formula, case, theory, remark, "log10 of the net rate per site in s⁻¹ at 150 °C, ignoring competing reactions", "log10 of the net rate per site in s⁻¹ at 250 °C, ignoring competing reactions", "log10 of the net rate per site in s⁻¹ at 350 °C, ignoring competing reactions"
bare W(110), "reaction Mo(cht)(CO)3 → Mo(cht)(CO)2* + CO* (Mo(cht)(CO)3 = tricarbonyl(cycloheptatriene)molybdenum) at a full inhibitor layer of butanethiol (bound by BuSH → C4H9S* + ½ H2; 6.1 per nm²), 1.48 nm² cell, gas at 10 Pa", transition-state theory on r²SCAN+rVV10, "not checked against measurements; from a constrained structure, not a true saddle; its electronic state is in doubt; the final products' energy is unknown; the inhibitors move aside, over an unknown barrier; with estimated vibrations", -92.6, -75.8, -64.3